crystal & space group & case & functional & remark & hole trapping cross-section at 300 K, direct multiphonon mechanism, trap charge +2 before capture [cm²] & hole trapping cross-section at 150 K, direct multiphonon mechanism, trap charge +2 before capture [cm²] & hole trapping cross-section at 450 K, direct multiphonon mechanism, trap charge +2 before capture [cm²] & hole trapping coefficient at 300 K via direct multiphonon emission, trap charge state +2 prior to capture [cm³/s] & apparent activation energy E$_σ$ for hole capture at charge +2, from the cross-section near 300 K [eV] \\
\hline
4H-SiC & P63mc & N on C's site next to O on C's site, on the hexagonal site of C and the hexagonal site of C, net spin 0 μB at charge +3 and 1 μB at charge +2 & HSE06 + one-dimensional multiphonon theory & the pair isn't bound at some charges; the repulsion is overstated; such values missed their lab check badly, and real capture can be far faster & 9.2e-22 & 2.2e-23 & 7.1e-21 & 8.4e-15 & 0.13 \\